DFT results

Formula; Symmetry; Method; Remark; Maximum local moment m_max [μB]; Magnetisation μ0M [T]; Spin polarization ratio at the Fermi energy (absolute value) [%]; FM stabilisation energy against the most favourable competing order [meV per magnetic atom]
BaNi2Fe2N4; P21/m; DFT (r2SCAN); -; 2.91; 0.00; 0.00; -200
Fe4GaSb3; P63/mmc; DFT (r2SCAN); the magnetic order is undecided; 2.54; 0.01; 4; -63